DFT results

Calculations on a (100)-oriented Mo1 Ta3 W2 surface [P2/m, monoclinic] (d_slab = 11.2 Å) with DFT (PBEsol) yield a surface energy of 3.5 J/m2.
Calculations on a (110)-oriented Ni4 Ti1 surface [I4/m, tetragonal] (d_slab = 4.0 Å) with DFT-LDA (remark: doubtful: it includes the strain energy of another functional's geometry) yield a surface energy of 3.0 J/m2.
With HSEsol, we obtain for the (110) surface of OsAl [Pm-3m] (10.6 Å film) (remark: doubtful: it includes the strain energy of another functional's geometry) a surface energy of 2.9 J/m2.
With r2SCAN+D3(BJ), we obtain for a (100)-oriented gallium(III) arsenide surface [P4_2/mnm, tetragonal] (d_slab = 10.4 Å) a surface energy of 0.6 J/m2. Experiment gives GaAs (F-43m) a surface energy of 0.73 J/m² (single crystal, (110) face, indentation bend fracture).
With r2SCAN meta-GGA, we obtain for a (110)-oriented La2 Pd1 Zn1 surface [P2_1/m, monoclinic] (d_slab = 10.6 Å) a surface energy of 1.1 J/m2.
Calculations on a (110)-oriented Ag1 Ni1 Pt4 surface [P4/mmm, tetragonal] (d_slab = 7.8 Å) with BEEF-vdW (remark: doubtful: it includes the strain energy of another functional's geometry) yield a surface energy of 1.7 J/m2.
With DFT (PBEsol), we obtain for a (11-20)-oriented diyttrium carbide surface [P-3m1, trigonal] (d_slab = 3.5 Å) a surface energy of 1.1 J/m2.
Calculations on the (001) surface of TaAl6 [I4/mmm] (14.3 Å film) with DFT (PBEsol) yield a surface energy of 1.2 J/m2.